Calculated properties

| crystal | theory | remark | adsorption energy from the free atom (negative if bound) [eV] |
|---|---|---|---|
| a single Zr adatom on Al(111) | RPBE | the same calculation in r2SCAN+rVV10 missed its lab check on metal adatoms | -3.895 |